Calculated properties

[DFT (r2SCAN)] Li4Ta3NbO12 in No. 146, T/K = 300: median mean free path Λ of thermal energy carriers = 24 nm, median group velocity of heat-carrying phonons = 3.1 km s⁻¹, median relaxation time τ of the heat carriers = 6.8 ps
[r²SCAN+rVV10] ScPSe2S2 in No. 2, T/K = 600: median mean free path Λ of thermal energy carriers = 15 nm, median group velocity of heat-carrying phonons = 2.0 km s⁻¹, median relaxation time τ of the heat carriers = 6.3 ps